DFT results

Task: estimate the GGA-PBEsol result for a neutral missing Ti atom (next to 8 Pd and 4 Ti) in tetragonal Pd3VTi4 in P4/mmm, no. 123 (supercell of 32 atoms) (remark: doubtful).
Answer: total spin magnetic moment of the cell 0.583 Bohr magnetons and maximum local spin moment 0.149 Bohr magnetons

Q: What does HSE give for neutral As on the Al site (site 1 of 3) in trigonal Al3Ga3P4As2 in P3m1, no. 156 (supercell of 48 atoms)?
A: The computed maximum bandgap in the neighbourhood of the Fermi energy is 0.453 eV and the computed E_LUMO − E_HOMO is 0.453 eV.

Task: estimate the PET-OMat-S (machine-learned potential) result for tetragonal Pb7SnS2Se2Te4 in I4mm, no. 107.
Answer: enthalpy of formation -0.44 eV per atom

Task: estimate the GGA-PBEsol result for a neutral Si vacancy (site 2 of 5) in SnSi5CGe5 in Pmm2 (48-atom cell, from the pure elements).
Answer: ΔE_f 2.04 eV

Task: estimate the HSE result for a neutral H interstitial in KLaIn2Cl6 in R3 (30-atom cell).
Answer: computed maximum bandgap in the neighbourhood of the Fermi energy 2.078 eV, computed E_LUMO − E_HOMO 1.493 eV and total spin magnetic moment of the cell 1 Bohr magnetons

Q: What does GGA-PBEsol give for tetragonal Pt4La4Sr in I4/m, no. 87?
A: The mean atomic volume is 29.5 Å^3/atom.

Task: estimate the rVV10 result for trigonal InAg3Mg2 in P-3m1, no. 164.
Answer: N(E) within ~0.2 eV of E_F 0.240 states/eV per atom

Q: What does GGA-PBEsol give for monoclinic ordered CrIn2Se3.5S0.5 in Cm, no. 8?
A: The mean atomic volume is 24.1 Å^3/atom.